formula	space group	case	functional	bulk modulus [GPa]	experimental value
orthorhombic Cr3CdS4	Pmn21, No. 31	-	DFT-r2SCAN	47	-
tetragonal MnAs2O4	P42/mbc, No. 135	-	DFT-r2SCAN	56	-
Y3GeO7	C2221	-	DFT-r2SCAN	160	-
hexagonal NiVSb	P63/mmc, No. 194	-	DFT-r2SCAN	133	-
Sc3MoO6	R-3	-	r2SCAN+U	185	-
orthorhombic AlGaMnTe3Se	Pmn21, No. 31	-	r2SCAN+rVV10	36	-
hexagonal Fe3GdB2	P6/mmm, No. 191	-	DFT-r2SCAN	167	-
monoclinic GaRh4NiFe6	P2/m, No. 10	-	DFT-r2SCAN	198	-
LuMnAl2	Cmcm	-	DFT-r2SCAN	85	-
hexagonal VMg3O4	P63/mmc, No. 194	-	DFT-r2SCAN	173	-
triclinic NiTe7O15	P1, No. 1	-	r2SCAN+rVV10	33	-
cubic Sn4Mn7Ti5	P-43m, No. 215	-	DFT-r2SCAN	92	-
monoclinic ordered LuFe2Ge0.5Si0.5C	Cm, No. 8	-	DFT-r2SCAN	127	-
monoclinic PO2	P21/m, No. 11	-	r2SCAN+rVV10	38	-
LuAuTe2	R-3m	-	DFT-r2SCAN	41	-
MgSiO3	Cmme	-	DFT-r2SCAN	132	MgSiO3 (akimotoite): bulk modulus = 212 GPa (adiabatic)
cubic MoO3 (molybdenum(VI) oxide)	Im-3, No. 204	treated as non-magnetic	r2SCAN+U	52	-
trigonal RhGaFeCuO5	P3m1, No. 156	-	r2SCAN+U+rVV10	204	-
trigonal Tl2O (thallium(I) oxide)	P-3m1, No. 164	-	r2SCAN+rVV10	29	-
tetragonal Nb2TiO3	P4/mmm, No. 123	-	DFT-r2SCAN	250	-
trigonal Ni10O11H2	P-3m1, No. 164	-	r2SCAN+U+rVV10	160	-
orthorhombic Fe2LiSbO6	Cmc21, No. 36	-	r2SCAN+U	162	-
orthorhombic AlCoBeO4	Pnma, No. 62	-	r2SCAN+U	246	-
tetragonal VBe12 (vanadium beryllide)	I4/mmm, No. 139	-	DFT-r2SCAN	132	-